α-cristobalite SiO2(101) with 4.9 F per nm², recoil ejection of F from the surface, kick 25° from the outward normal at a random open azimuth to the F atom, which has 1 F-Si bond to the surface and is outermost, 1.63 nm² cell at 0 K, one trajectory after a recoil of 8.116 eV; r2SCAN molecular dynamics; height of the F atom above its initial position at 7.41 fs: 0.56 angstrom; height of the F atom above its initial position at 15.56 fs: 1.04 angstrom; height of the F atom above its initial position at 26.57 fs: 1.51 angstrom; height of the F atom above its initial position at 43.82 fs: 2.06 angstrom; height of the F atom above its initial position at 61.56 fs: 2.52 angstrom
HF-modified Si(100) (5.1 HF nm⁻² added to the bare p(2×2) buckled-dimer surface), recoil ejection of F from the surface, 1.18 nm² slab at 0 K, outermost F with 1 bond to substrate Si, launched at 7.753 eV along the outward normal, single run; r2SCAN molecular dynamics; height of the F atom above its initial position at 6.31 fs: 0.54 angstrom; height of the F atom above its initial position at 13.71 fs: 1.06 angstrom; height of the F atom above its initial position at 22.51 fs: 1.57 angstrom; height of the F atom above its initial position at 33.01 fs: 2.05 angstrom; height of the F atom above its initial position at 46.51 fs: 2.55 angstrom; height of the F atom above its initial position at 61.51 fs: 3.01 angstrom